DFT results

We ran hybrid DFT (HSE06) on Ag2HgSe4Sn (Pmn2_1) (ε_[010] = +1%, uniaxial) and found that its calculated smallest direct gap is 0.461 eV.
When C2H8CdI2N4Se2 (P2_1/c) is calculated with rVV10, the calculated smallest direct gap is 2.600 eV.
Experiment gives Cu2O2Sr (I41/amd) a band gap of 3.3 eV (tetragonal, direct). When Cu2O2Sr (I4_1/amd) is calculated with GW (G₀W₀@r2SCAN), the calculated smallest direct gap is 2.704 eV.
We ran hybrid DFT (HSE06) on Ge6Se8Sn (R-3) and found that its calculated smallest direct gap is 0.945 eV.